First-principles data

the reaction CH3CCH2* → CH2CCH2* + H* on Co(0001) by harmonic transition-state theory on rev-vdW-DF2 (remark: this method missed its lab check on barriers) → log10 k_fwd (s⁻¹) at 200 °C 8.4, log10 k_fwd (s⁻¹) at 300 °C 9.2, log10 k_fwd (s⁻¹) at 400 °C 9.8
monoclinic ZrO2 in P21/c, Ge on Zr's site, charge -1, spin 1/2, about C1 symmetry, nucleus: O with 1 Ge at 1.87 Å and 2 Zr at 2.11 to 2.12 Å, 1.87 Å from the atom with the most spin by HSE06 (remark: this charge is never the stable one) → smallest-magnitude principal value of the ¹⁷O hyperfine tensor -11.5 MHz, principal component of A(¹⁷O) with the second-largest magnitude -11.8 MHz, largest-magnitude principal value of the ¹⁷O hyperfine tensor -41.7 MHz, core spin-polarisation contribution to A_iso(¹⁷O) 7.84 MHz
hydrogenated amorphous silicon carbon nitride (SiCN:H) with 39 at.% H (model composition Si36N22C28H54), reaction Si-H + NH3 → Si-NH2 + H2 of one molecule with one Si-H bond, r(Si–H) = 1.49 Å, one bond selected for low ETS, attacked Si CN = 1 (H) + 1 (N) + 2 (C), leaving H CN = 1 (Si) by r²SCAN on r²SCAN+rVV10 geometries (remark: not checked against measurements; the glass is a bond-switching model) → encounter complex energy relative to the infinitely separated molecule and glass -0.38 eV
the reaction ZnCl2* → ZnCl* + Cl* on W(110) by harmonic transition-state theory on rev-vdW-DF2 (remark: this method missed its lab check on barriers; no saddle was found on the path; a reactant or product has no intact minimum) → log10 of the backward rate constant in site⁻¹ s⁻¹ at 300 °C and unit coverages 6.3
aqueous cleavage of the Sn-O bond of Sn(OH)3-OIn(OH)2(H2O) (a cluster model of an oxide of In, Ga, Zn or Sn, such as IGZO or ITO) by H2O2 (keeping its O-O bond), 3 additional explicit water molecules, 1 M etchant, pathway in which the metal first binds the incoming group by ωB97M-V/C-PCM//B3LYP-D4 (remark: this method missed its lab check; the metal has fewer neighbors than in many solids, so may react far more easily than its film; the metal may hold too few waters; ωB97M-V's barriers on metals are below measured ones; forms with a further bridge, which can be much lower, were left out) → effective activation Gibbs energy at 25 °C (maximum rise above the lowest preceding minimum, reactants included) 42.0 kJ/mol, log₁₀(k_TST/s⁻¹) per bond (25 °C, [etchant] = 1 M) 5.4
beryllium- and hafnium-codoped wurtzite AlN, with 4.17% and 4.17% of cation sites occupied, respectively, zero external stress, random alloy modelled by one Al44Be2Hf2N48 SQS by r²SCAN+rVV10 → crystallographic density 3.702 g/cm3, effective polar-mode frequency perpendicular to the c-axis 658 1/cm, effective polar phonon frequency for E ∥ c 598 1/cm
polar Pca2₁ phase of ZrO2 with 3.12 cat.% Ca and compensating vacancies on 1.56% of O sites, (001) film with εxx = εyy = -1% in the film plane, one Zr31CaO63 SQS supercell, all polar units switched together via the tetragonal phase by r²SCAN (remark: the same calculation in r2SCAN+rVV10 missed its lab check; real films switch at far lower fields) → forward intrinsic coercive field (maximum-slope estimate from the switching path) 8.1 MV/cm, Ec,int from the path's maximum slope, backward direction 5.8 MV/cm
BN in F-43m, Al migration by the vacancy mechanism, path: the lowest for long-range travel, on B's site, paired with a vacancy of B, charge -3 by r²SCAN (remark: a rival form or path lies close; not checked against measurements) → pressure derivative of the migration barrier, dE_m/dP 0.3 Å³, minimum ∂Em/∂ε_biax over orientations, (001) plane, tensile strain positive -117 meV/%, highest slope of migration energy vs. tensile biaxial strain in the (001) plane among hop orientations 176 meV/%, min. dE_m/dε over orientations (uniaxial stress ∥ [110], tensile ε > 0) -86 meV/%, maximum strain derivative of the migration barrier over orientations, uniaxial stress along [110] (tensile strain positive) 101 meV/%